HSE predicts that a (001) slab of ordered Sc₀.₆Ga₀.₄N (Immm, No. 71) (7.7 Å thick film) has a γ_surf of 2.79 J/m^2. GGA-PBEsol predicts that the I_Te defect (site 1 of 3) in Sr₆SeTe₅ (C2/m, No. 12) (sublattice concentration 1/15) (remark: doubtful) has a substitutional energy of 0.22 eV.